Computed values

crystal, symmetry, system, method, result
Pt2PdFe9, #123, "uniaxial ε_[001] = -1.5%, ε⊥ = 0", EAM (force field), strain energy 1.242 meV/atom; σ_uniaxial (tensile > 0) -2.158 GPa
Cs4CdSc2Cl12, #166, +3.38% shear deformation between [11-20] and [1-100], r²SCAN, strain energy 1.392 meV/atom; shearing stress (τ) 0.441 GPa
La2CdPtO6, #148, uniaxial [1-100] strain of -1.2%, r²SCAN, strain energy 0.740 meV/atom; σ_uniaxial (tensile > 0) -1.312 GPa
SmYCo, #71, (100) in-plane biaxial strain of +1%, MACE-MPA-0 (machine-learned potential), strain energy 1.081 meV/atom; average in-plane stress (tensile positive) 0.674 GPa
ZnSnSb2, I-42d, +0.8% uniaxial strain along [110], GGA-PBEsol, strain energy 0.382 meV/atom; σ_uniaxial (tensile > 0) 0.507 GPa
Cu7Cd, #225, uniaxial [001] strain of +0.75%, PET-OMat-S (machine-learned potential), strain energy 0.141 meV/atom; σ_uniaxial (tensile > 0) 0.457 GPa
RuRh, #164, uniaxial [11-20] strain of +1%, MACE-MPA-0 (machine-learned potential), strain energy 2.029 meV/atom; σ_uniaxial (tensile > 0) 4.580 GPa
FePt6Ni, P4/mmm, +1% biaxial strain in the (001) plane, EAM (force field), strain energy 2.140 meV/atom; average in-plane stress (tensile positive) 2.420 GPa
BaS, #194, +4.5% shear deformation between [0001] and [11-20], r²SCAN, strain energy 5.001 meV/atom; shearing stress (τ) 1.088 GPa
Hf2PtS2Se4, #8, uniaxial [001] strain of +2%, MACE-MPA-0+D3(BJ) (machine-learned potential), strain energy 0.987 meV/atom; σ_uniaxial (tensile > 0) 0.711 GPa
orthorhombic LaTaO4, -, +0.75% shear deformation between [001] and [100], r²SCAN, strain energy 0.253 meV/atom; shearing stress (τ) 0.783 GPa
stannite Cu2CdSnS4, -, uniaxial [100] strain of -0.5%, MS0, strain energy 0.139 meV/atom; σ_uniaxial (tensile > 0) -0.239 GPa